Formula & Case & Functional & Remark & Transition level above valence band of monolayer WSe2 (+1/0) [eV] & Transition level below conduction band of monolayer WSe2 (+1/0) [eV] & Transition level above valence band of amorphous Al2O3 (+1/0) [eV] & Transition level below conduction band of amorphous Al2O3 (+1/0) [eV] \\
\hline
O vacancy near the interface between amorphous Al$_2$O$_3$ and monolayer WSe$_2$, Al$_2$O$_3$ on top & 2.1 Å from interface 2 in a-Al$_2$O$_3$, coordinated by 3 Al & HSE06+D3(BJ) & one site in one model; one charge is only metastable; this method missed its lab check & -0.39 & 2.14 & 1.85 & 3.59 \\